Simulation summary

Formula, Space group, System, Functional, net magnetic moment μ [μ_B/atom], observed
nickel, -, [111] axis strained uniaxially by +0.75%, DFT (r2SCAN), 0.7, unstrained Ni (Fm-3m): saturation moment per atom 0.616 μB (near 0 K)
HfMnCrO6, P312, -, hybrid DFT (HSE06), 0.6, -
CrIrPd6, No. 123, -, DFT-LDA, 0.3, -
Rb4OsO4, No. 12, -, vdW-DF-cx, 0.2, -